Simulation summary

tetragonal HfTiMnC (I4mm, tetragonal) / r2SCAN meta-GGA / largest local moment 2.55 μB / magnetization 0.34 T / abs(P(E_F)) 55 % / min(E_non-FM) − E_FM 95 meV per magnetic atom
tetragonal LiNiPd2 (P4/mmm, tetragonal) / DFT (PBEsol) (remark: the magnetic order is undecided) / largest local moment 0.32 μB / magnetization 0.11 T / abs(P(E_F)) 30 % / min(E_non-FM) − E_FM 0.0 meV per magnetic atom
trigonal Hf4VC3S2 (P-3m1, trigonal) / DFT (PBEsol) / largest local moment 0.95 μB / magnetization 0.00 T / abs(P(E_F)) 0.00 % / min(E_non-FM) − E_FM -22 meV per magnetic atom
Nb3Mn3ZnSi2 (P-62c) / r2SCAN meta-GGA / largest local moment 3.22 μB / magnetization 0.72 T / abs(P(E_F)) 16 % / min(E_non-FM) − E_FM 64 meV per magnetic atom
hexagonal ZnMn4O5 (P6_3mc, hexagonal) / r2SCAN+U / largest local moment 4.00 μB / magnetization 0.00 T / min(E_non-FM) − E_FM -137 meV per magnetic atom
Mn4Fe5 (I4/mmm) / r2SCAN meta-GGA / largest local moment 3.41 μB / magnetization 1.33 T / abs(P(E_F)) 28 % / min(E_non-FM) − E_FM -91 meV per magnetic atom
BaCoInO4 (Pna21) / r2SCAN+U / largest local moment 2.83 μB / magnetization 0.40 T / min(E_non-FM) − E_FM 1.3 meV per magnetic atom
cubic CoNi2Zn (Fm-3m, cubic) / r2SCAN meta-GGA (remark: the magnetic order is undecided) / largest local moment 2.01 μB / magnetization 0.66 T / abs(P(E_F)) 40 % / min(E_non-FM) − E_FM 3 meV per magnetic atom
monoclinic TiGeRuO6 (P2_1/c, monoclinic) / r2SCAN+U / largest local moment 1.14 μB / magnetization 0.00 T / min(E_non-FM) − E_FM -63 meV per magnetic atom
Ba3CS (R3m) / r2SCAN meta-GGA (remark: the magnetic order is undecided) / largest local moment 0.10 μB / magnetization 0.00 T / abs(P(E_F)) 39 % / min(E_non-FM) − E_FM 3 meV per magnetic atom
CrSnF7 (P21) / r2SCAN+U+rVV10 (remark: the magnetic order is undecided) / largest local moment 2.40 μB / magnetization 0.33 T / min(E_non-FM) − E_FM 0.0 meV per magnetic atom
Co15Ni2Pd (P-31m) / r2SCAN meta-GGA / largest local moment 2.11 μB / magnetization 1.77 T / abs(P(E_F)) 59 % / min(E_non-FM) − E_FM 55 meV per magnetic atom
CuSn(OH)6 (P-1) / r2SCAN+rVV10 (remark: the magnetic order is undecided) / largest local moment 0.74 μB / magnetization 0.00 T / min(E_non-FM) − E_FM -1 meV per magnetic atom
La3Co2TlSn6 (Cmmm) / r2SCAN meta-GGA (remark: the magnetic order is undecided) / largest local moment 0.81 μB / magnetization 0.07 T / abs(P(E_F)) 20 % / min(E_non-FM) − E_FM 1 meV per magnetic atom
tetragonal YMn4C3 (P4/mmm, tetragonal) / r2SCAN meta-GGA / largest local moment 1.88 μB / magnetization 1.02 T / abs(P(E_F)) 16 % / min(E_non-FM) − E_FM 9 meV per magnetic atom
orthorhombic Ag2CoGe2Te5 (Pmma, orthorhombic) / r2SCAN+rVV10 / largest local moment 0.45 μB / magnetization 0.00 T / abs(P(E_F)) 0.00 % / min(E_non-FM) − E_FM -6 meV per magnetic atom